First-principles data

- α-cristobalite SiO2(101) surface with 4.9 single silanol groups per nm², band of the O-H stretch of weakly hydrogen-bonded OH bonded to Si (the lower in wavenumber of 2 such; 4 modes per cell) at the reacting site before the step O-H* + RuCpEt(CO)2 → O-Ru(C5H5)(CO)2* + C2H6, supercell cross-section 1.6 nm²: rev-vdW-DF2 mean length of the bonds involved in the stretch 0.981 angstrom